compound, symmetry, case, functional, remark, result
Ag5Ga4, I4/mmm, "(110) slab, film 14.0 angstroms in thickness", PBEsol, "doubtful: the cells may differ in a second way, such as a distortion that only some of them made, so their differences needn't come from the stated change", E_surf 0.60 J/m2
Ti3TaNb, C2/m, "(110) surface, 9.6 Å film", PBEsol, -, density of states N(E) averaged over approximately E_F ± 0.2 eV 1.618 states/eV per atom